{"compound": "In impurity at the bcc-Mo Σ13(510)[001] STGB", "system": "solute on the Mo site 1.3 Å away from the interface plane, boundary area of 0.76 nm² per solute atom", "method": "r2SCAN meta-GGA", "remark": "this method missed its lab check", "segregation energy from a substitutional site in bulk Mo (negative if bound) [eV]": -0.29}
{"compound": "interfacial Mn at coincident Mo(110)/TiN(001)", "system": "on the highest-compression Mo site, 1 solute per 0.84 nm², 12:10 surface-cell ratio, 26.2° in-plane rotation, TiN under -1.9% and -4.1% strain", "method": "r2SCAN meta-GGA", "remark": "not checked against measurements; an idealized interface, with no sites tried inside the TiN", "segregation energy from a substitutional site in bulk Mo (negative if bound) [eV]": -0.02}